1. O dangling bond (backed by one Si) with added F near the interface of SiO2 on the polar faces of 4H-SiC, 3.3 Å into the amorphous SiO2 from interface 1, the Si face, (0001), of 4H-SiC against SiO2: HSE06 (remark: one site in one model; the site was built around H, so may be tight; a lower structure may be missing; the passivant doesn't stay bonded at the defect; the defect moves or rebonds away from this site; its depth differs with its charge; not checked against measurements) binding energy (positive if bound) relative to interstitial F 3.2 Å into the amorphous SiO2 (Fermi level at the VBM of 4H-SiC) 5.44 eV, binding energy (positive if bound) relative to interstitial F 3.2 Å into the amorphous SiO2 (Fermi level at mid-gap of 4H-SiC) 2.43 eV, binding energy (positive if bound) relative to interstitial F 3.2 Å into the amorphous SiO2 (Fermi level at the CBM of 4H-SiC) 1.05 eV